{"compound": "amorphous SiO2 with 4.1 OH per nm²", "system": "reaction O-H* + RuCpEt(CO)2 → O-Ru(C5H5)(CO)2* + C2H6 (RuCpEt(CO)2 = dicarbonyl(cyclopentadienyl)(ethyl)ruthenium) at a full inhibitor layer of bis(dimethylamino)dimethylsilane (bound by SiMe2(NMe2)2 + H* → SiC4H12N* + C2H7N; 2.1 per nm²), less one molecule per cell,, 1.45 nm² cell, gas at 10 Pa", "method": "transition-state theory on r2SCAN+rVV10", "remark": "not checked against measurements; one patch of a glass that a learned potential made; the reference layer relaxed to a lower form; the slab has a lower form; with estimated vibrations", "Ea(from adsorbed state, 250 °C) in the Arrhenius rate law [eV]": 1.82, "log10(A / s⁻¹) for the reaction from the adsorbed state at 250 °C": 12.8, "log10(k/s⁻¹) from the adsorbed state at 250 °C": -4.7, "decadic logarithm of the reverse reaction rate constant, k in s⁻¹, at 250 °C": -4.8, "EA (Arrhenius) for volatile product desorption at 250 °C [eV]": 0.14, "log10 of the attempt frequency for desorption of the volatile product in s⁻¹ at 250 °C": 14.0}
{"compound": "bare W(110)", "system": "triisobutylaluminium adsorbed on a full inhibitor layer of aniline (bound by aniline → C6H6N* + ½ H2; 2.7 per nm²), less one molecule per cell,, 1.48 nm² cell", "method": "r2SCAN+rVV10", "remark": "not checked against measurements", "molecular adsorption energy, E(surface + molecule) − E(surface) − E(molecule) [eV]": -1.88}
{"compound": "amorphous HfO₂ with 6.7×10¹⁴ OH/cm²", "system": "tris(cyclopentadienyl)lanthanum adsorbed, 1.19 nm² cell", "method": "transition-state theory on ωB97M-V//r2SCAN+rVV10", "remark": "not checked against measurements; one patch of a glass that a learned potential made", "Arrhenius activation energy Ea,des for desorption of the intact molecule, T = 250 °C [eV]": 1.64, "log10 of the rate constant for non-dissociative desorption in s⁻¹ at 150 °C": -0.9, "log10 of the rate constant for non-dissociative desorption in s⁻¹ at 250 °C": 2.8, "log10 of the rate constant for non-dissociative desorption in s⁻¹ at 350 °C": 5.4, "log10 of the rate constant for non-dissociative desorption in s⁻¹ at 450 °C": 7.2}
{"compound": "bare Cu(111) slab", "system": "reaction Mn(EtCp)2 → C14H17Mn* + H* (by C-H scission; Mn(EtCp)2 = bis(ethylcyclopentadienyl)manganese), 0.88 nm² cell", "method": "optB88-vdW//r2SCAN+rVV10", "remark": "r2SCAN+rVV10 missed its lab check on barriers; crowded by its periodic images; includes a change of spin, on which the methods differ by about 1 eV", "ΔE‡ (from the adsorbed state) [eV]": 0.86}